Relaxed structures from a DFT study of H2 adsorbed on Al-terminated Al3Ta(110) precovered with 15.8 Ta per nm²

They can include metastable forms and reference structures, such as a clean host or a free molecule. Learned potentials proposed many of the starting structures, and made any amorphous part.

A slab (Al66H2Ta40), relaxed in rev-vdW-DF2 with the first 48 atoms held:
108
Lattice="10.8783 0 0 -2.7196 12.8247 0 0 0 27.5" pbc="T T F"
Al 1.36 2.138 6
Al 4.079 2.138 6
Al 6.799 2.138 6
Al 9.518 2.138 6
Al -1.36 6.412 6
Al 1.36 6.412 6
Al 4.079 6.412 6
Al 6.799 6.412 6
Al -1.36 10.687 6
Al 1.36 10.687 6
Al 4.079 10.687 6
Al 6.799 10.687 6
Al 0 0 7.36
Ta 2.72 0 7.36
Al 5.439 0 7.36
Ta 8.159 0 7.36
Ta 0 4.275 7.36
Al 2.72 4.275 7.36
Ta 5.439 4.275 7.36
Al 8.159 4.275 7.36
Al 0 8.55 7.36
Ta 2.72 8.55 7.36
Al 5.439 8.55 7.36
Ta 8.159 8.55 7.36
Al 1.36 2.138 8.72
Al 4.079 2.138 8.72
Al 6.799 2.138 8.72
Al 9.518 2.138 8.72
Al -1.36 6.412 8.72
Al 1.36 6.412 8.72
Al 4.079 6.412 8.72
Al 6.799 6.412 8.72
Al -1.36 10.687 8.72
Al 1.36 10.687 8.72
Al 4.079 10.687 8.72
Al 6.799 10.687 8.72
Ta 0 0 10.079
Al 2.72 0 10.079
Ta 5.439 0 10.079
Al 8.159 0 10.079
Al 0 4.275 10.079
Ta 2.72 4.275 10.079
Al 5.439 4.275 10.079
Ta 8.159 4.275 10.079
Ta 0 8.55 10.079
Al 2.72 8.55 10.079
Ta 5.439 8.55 10.079
Al 8.159 8.55 10.079
Al 4.077 2.14 11.441
Al 6.798 2.139 11.446
Al 4.078 6.413 11.439
Al 6.799 6.409 11.44
Al -1.361 10.686 11.448
Al 1.361 10.687 11.449
Al 1.359 2.145 11.454
Al 9.521 2.142 11.457
Al -1.36 6.416 11.455
Al 1.358 6.415 11.458
Al 4.082 10.684 11.451
Al 6.797 10.685 11.451
Al 0 0.001 12.778
Ta 2.718 0.008 12.781
Al 2.717 4.281 12.777
Ta 5.435 4.277 12.784
Al 8.154 4.266 12.783
Ta 2.721 8.546 12.809
Al 5.436 8.542 12.771
Ta 8.15 8.539 12.797
Al -0.004 8.577 12.802
Al 2.714 12.817 12.769
Ta 5.436 12.818 12.801
Ta -0.001 4.286 12.851
Al 4.102 2.141 14.185
Al 6.845 2.144 14.2
Al 1.388 2.174 14.217
Al 9.544 2.152 14.232
Al -1.312 6.429 14.214
Al 1.376 6.412 14.224
Al 4.097 6.404 14.179
Al 6.831 6.378 14.183
Al -1.329 10.659 14.213
Al 1.368 10.692 14.217
Al 4.101 10.674 14.223
Al 6.825 10.676 14.22
Ta 5.489 0.013 15.472
Ta 2.813 4.28 15.466
Ta 8.216 4.29 15.474
Ta 5.464 8.508 15.487
Ta 0.066 8.602 15.496
Ta -2.654 12.813 15.481
Ta 2.755 0.031 15.644
Ta 8.182 8.468 15.635
Ta 5.497 4.234 15.664
Ta 0.039 4.305 15.709
Ta 2.756 8.515 15.658
Ta 5.481 12.808 15.669
Ta 1.283 2.027 17.012
Ta 6.747 1.976 17.035
Ta 4.014 2.255 17.032
Ta 9.465 2.281 17.019
Ta 4.152 6.34 16.976
Ta 6.743 6.462 16.988
Ta 6.81 10.614 17.047
Ta -1.378 10.717 17.021
Ta 1.352 10.683 17.01
Ta 4.101 10.69 17.036
H 5.436 10.591 18.455
H 8.185 10.692 18.455

A slab (Al66H2Ta40), relaxed in rev-vdW-DF2 with the first 48 atoms held:
108
Lattice="10.8783 0 0 -2.7196 12.8247 0 0 0 27.5" pbc="T T F"
Al 1.36 2.138 6
Al 4.079 2.138 6
Al 6.799 2.138 6
Al 9.518 2.138 6
Al -1.36 6.412 6
Al 1.36 6.412 6
Al 4.079 6.412 6
Al 6.799 6.412 6
Al -1.36 10.687 6
Al 1.36 10.687 6
Al 4.079 10.687 6
Al 6.799 10.687 6
Al 0 0 7.36
Ta 2.72 0 7.36
Al 5.439 0 7.36
Ta 8.159 0 7.36
Ta 0 4.275 7.36
Al 2.72 4.275 7.36
Ta 5.439 4.275 7.36
Al 8.159 4.275 7.36
Al 0 8.55 7.36
Ta 2.72 8.55 7.36
Al 5.439 8.55 7.36
Ta 8.159 8.55 7.36
Al 1.36 2.138 8.72
Al 4.079 2.138 8.72
Al 6.799 2.138 8.72
Al 9.518 2.138 8.72
Al -1.36 6.412 8.72
Al 1.36 6.412 8.72
Al 4.079 6.412 8.72
Al 6.799 6.412 8.72
Al -1.36 10.687 8.72
Al 1.36 10.687 8.72
Al 4.079 10.687 8.72
Al 6.799 10.687 8.72
Ta 0 0 10.079
Al 2.72 0 10.079
Ta 5.439 0 10.079
Al 8.159 0 10.079
Al 0 4.275 10.079
Ta 2.72 4.275 10.079
Al 5.439 4.275 10.079
Ta 8.159 4.275 10.079
Ta 0 8.55 10.079
Al 2.72 8.55 10.079
Ta 5.439 8.55 10.079
Al 8.159 8.55 10.079
Al 4.075 2.139 11.438
Al 6.796 2.138 11.445
Al 4.076 6.413 11.443
Al 6.801 6.411 11.439
Al -1.363 10.687 11.444
Al 1.362 10.689 11.448
Al 1.355 2.146 11.451
Al 9.518 2.143 11.456
Al -1.361 6.416 11.459
Al 1.361 6.415 11.465
Al 4.084 10.681 11.454
Al 6.794 10.683 11.454
Ta 2.709 0.01 12.776
Al 10.866 0.004 12.771
Al 2.715 4.276 12.774
Ta 5.433 4.275 12.777
Al 8.151 4.266 12.786
Ta 2.728 8.542 12.823
Al 5.441 8.528 12.766
Ta 8.155 8.539 12.818
Al 0.001 8.575 12.785
Al 2.709 12.817 12.765
Ta 5.431 12.818 12.795
Ta -0.003 4.292 12.856
Al 4.094 2.128 14.18
Al 6.846 2.141 14.194
Al 9.534 2.15 14.226
Al 1.381 2.168 14.212
Al -1.311 6.433 14.229
Al 1.363 6.419 14.249
Al 4.095 6.409 14.193
Al 6.824 6.382 14.179
Al -1.335 10.66 14.197
Al 1.375 10.682 14.209
Al 4.101 10.655 14.214
Al 6.834 10.667 14.216
Ta 5.502 0.011 15.458
Ta 2.793 4.258 15.464
Ta 8.198 4.29 15.482
Ta 5.481 8.511 15.457
Ta 0.037 8.627 15.479
Ta -2.659 12.821 15.46
Ta 5.48 4.206 15.642
Ta 0.032 12.818 15.638
Ta 0.024 4.279 15.714
Ta 8.18 8.41 15.7
Ta 2.764 8.465 15.687
Ta 5.492 12.786 15.67
Ta 1.295 1.99 17.01
Ta 6.743 1.968 17.032
Ta 3.995 2.24 17.035
Ta 9.446 2.28 17.015
Ta 4.08 6.233 16.988
Ta 6.648 6.455 16.978
H 1.282 8.69 17
H -1.22 8.768 16.98
Ta 6.788 10.524 17.02
Ta 1.4 10.717 17.049
Ta -1.419 10.829 17.009
Ta 4.038 10.775 17.015

A slab (Al66H2Ta40), relaxed in rev-vdW-DF2 with the first 48 atoms held:
108
Lattice="10.8783 0 0 -2.7196 12.8247 0 0 0 27.5" pbc="T T F"
Al 1.36 2.138 6
Al 4.079 2.138 6
Al 6.799 2.138 6
Al 9.518 2.138 6
Al -1.36 6.412 6
Al 1.36 6.412 6
Al 4.079 6.412 6
Al 6.799 6.412 6
Al -1.36 10.687 6
Al 1.36 10.687 6
Al 4.079 10.687 6
Al 6.799 10.687 6
Al 0 0 7.36
Ta 2.72 0 7.36
Al 5.439 0 7.36
Ta 8.159 0 7.36
Ta 0 4.275 7.36
Al 2.72 4.275 7.36
Ta 5.439 4.275 7.36
Al 8.159 4.275 7.36
Al 0 8.55 7.36
Ta 2.72 8.55 7.36
Al 5.439 8.55 7.36
Ta 8.159 8.55 7.36
Al 1.36 2.138 8.72
Al 4.079 2.138 8.72
Al 6.799 2.138 8.72
Al 9.518 2.138 8.72
Al -1.36 6.412 8.72
Al 1.36 6.412 8.72
Al 4.079 6.412 8.72
Al 6.799 6.412 8.72
Al -1.36 10.687 8.72
Al 1.36 10.687 8.72
Al 4.079 10.687 8.72
Al 6.799 10.687 8.72
Ta 0 0 10.079
Al 2.72 0 10.079
Ta 5.439 0 10.079
Al 8.159 0 10.079
Al 0 4.275 10.079
Ta 2.72 4.275 10.079
Al 5.439 4.275 10.079
Ta 8.159 4.275 10.079
Ta 0 8.55 10.079
Al 2.72 8.55 10.079
Ta 5.439 8.55 10.079
Al 8.159 8.55 10.079
Al 4.079 2.14 11.441
Al 6.801 2.137 11.446
Al 4.078 6.41 11.443
Al 6.802 6.414 11.436
Al -1.358 10.689 11.447
Al 1.365 10.685 11.445
Al 6.8 10.683 11.449
Al 1.359 2.146 11.456
Al 9.522 2.145 11.456
Al -1.358 6.416 11.461
Al 1.36 6.417 11.457
Al 4.086 10.683 11.454
Al 0.014 0.003 12.771
Ta 2.727 0.01 12.782
Al 2.722 4.273 12.779
Ta 5.442 4.274 12.783
Al 8.159 4.274 12.776
Ta 2.734 8.539 12.806
Al 5.449 8.537 12.77
Ta 8.164 8.543 12.806
Al 0.011 8.578 12.796
Al 2.73 12.815 12.765
Ta 5.451 12.817 12.803
Ta -0.002 4.288 12.855
Al 6.773 2.122 14.202
Al 1.32 2.156 14.226
Al 4.021 2.152 14.185
Al 9.472 2.172 14.221
Al 1.313 6.434 14.221
Al 4.046 6.375 14.192
Al 6.787 6.412 14.165
Al 9.496 6.416 14.241
Al -1.385 10.684 14.205
Al 1.316 10.664 14.201
Al 4.039 10.681 14.219
Al 6.769 10.653 14.207
Ta 5.339 0.006 15.454
Ta 2.654 4.284 15.468
Ta 8.052 4.272 15.463
Ta 5.375 8.512 15.484
Ta -0.067 8.617 15.476
Ta 8.053 12.818 15.459
Ta 2.64 0.007 15.651
Ta 5.375 4.217 15.652
Ta -0.044 4.294 15.715
Ta 2.69 8.476 15.668
Ta 8.124 8.518 15.698
Ta 5.37 12.791 15.673
Ta 4.135 1.968 17.02
Ta 9.586 1.995 17.001
Ta 1.422 2.304 17.025
Ta 6.879 2.278 17.046
Ta 6.717 6.361 16.952
Ta 4.095 6.45 16.993
Ta 4.105 10.5 17.026
Ta -1.292 10.561 17.024
Ta 6.871 10.814 17.011
Ta 1.427 10.86 17.011
H 7.808 7.119 18.542
H 7.431 6.497 18.907

A slab (Al66Ta40), relaxed in rev-vdW-DF2 with the first 48 atoms held:
106
Lattice="10.8783 0 0 -2.7196 12.8247 0 0 0 27.5" pbc="T T F"
Al 1.36 2.138 6
Al 4.079 2.138 6
Al 6.799 2.138 6
Al 9.518 2.138 6
Al -1.36 6.412 6
Al 1.36 6.412 6
Al 4.079 6.412 6
Al 6.799 6.412 6
Al -1.36 10.687 6
Al 1.36 10.687 6
Al 4.079 10.687 6
Al 6.799 10.687 6
Al 0 0 7.36
Ta 2.72 0 7.36
Al 5.439 0 7.36
Ta 8.159 0 7.36
Ta 0 4.275 7.36
Al 2.72 4.275 7.36
Ta 5.439 4.275 7.36
Al 8.159 4.275 7.36
Al 0 8.55 7.36
Ta 2.72 8.55 7.36
Al 5.439 8.55 7.36
Ta 8.159 8.55 7.36
Al 1.36 2.138 8.72
Al 4.079 2.138 8.72
Al 6.799 2.138 8.72
Al 9.518 2.138 8.72
Al -1.36 6.412 8.72
Al 1.36 6.412 8.72
Al 4.079 6.412 8.72
Al 6.799 6.412 8.72
Al -1.36 10.687 8.72
Al 1.36 10.687 8.72
Al 4.079 10.687 8.72
Al 6.799 10.687 8.72
Ta 0 0 10.079
Al 2.72 0 10.079
Ta 5.439 0 10.079
Al 8.159 0 10.079
Al 0 4.275 10.079
Ta 2.72 4.275 10.079
Al 5.439 4.275 10.079
Ta 8.159 4.275 10.079
Ta 0 8.55 10.079
Al 2.72 8.55 10.079
Ta 5.439 8.55 10.079
Al 8.159 8.55 10.079
Al 4.08 2.141 11.442
Al 6.801 2.138 11.447
Al 4.079 6.409 11.441
Al 6.802 6.413 11.44
Al -1.358 10.689 11.447
Al 1.365 10.685 11.445
Al 6.8 10.683 11.448
Al 1.36 2.145 11.455
Al 9.522 2.146 11.456
Al -1.358 6.414 11.459
Al 1.361 6.416 11.457
Al 4.085 10.683 11.452
Al 0.013 0.006 12.77
Ta 2.726 0.009 12.783
Al 2.725 4.27 12.781
Ta 5.444 4.278 12.783
Al 8.161 4.277 12.781
Ta 2.734 8.539 12.804
Al 5.448 8.537 12.77
Ta 8.163 8.543 12.81
Al 0.012 8.575 12.793
Al 2.728 12.817 12.767
Ta 5.45 12.819 12.802
Ta 0 4.287 12.851
Al 6.772 2.125 14.205
Al 1.323 2.154 14.226
Al 4.025 2.153 14.189
Al 9.473 2.173 14.222
Al 1.314 6.433 14.224
Al 4.04 6.373 14.188
Al 6.777 6.407 14.183
Al 9.498 6.406 14.232
Al -1.384 10.688 14.202
Al 1.312 10.662 14.201
Al 4.04 10.684 14.215
Al 6.767 10.659 14.205
Ta 5.34 0.002 15.457
Ta 2.655 4.28 15.47
Ta 8.058 4.279 15.476
Ta 5.379 8.518 15.48
Ta -0.079 8.609 15.472
Ta 8.056 12.818 15.46
Ta 2.643 0.007 15.655
Ta 5.377 4.227 15.659
Ta -0.042 4.292 15.711
Ta 2.69 8.488 15.657
Ta 8.107 8.507 15.665
Ta 5.371 12.793 15.671
Ta 4.139 1.961 17.025
Ta 9.583 1.994 17
Ta 1.42 2.304 17.027
Ta 6.875 2.277 17.045
Ta 6.698 6.328 16.98
Ta 4.115 6.453 16.99
Ta -1.3 10.546 17.018
Ta 4.107 10.499 17.023
Ta 6.868 10.804 17.007
Ta 1.418 10.852 17.01
